First-principles data

r²SCAN predicts that Sc2Ni2In (Cmmm) has a ΔE_f of -0.54 eV/atom.
r²SCANh gives Na2IrN (P3_121) a ΔE_f of -0.13 eV/atom.
r²SCAN+rVV10 gives LiMgScTe3 (P-31m) a ΔE_f of -1.25 eV/atom.
HSE06 predicts that AlAsO3 (R-3) has a ΔE_f of -2.19 eV/atom.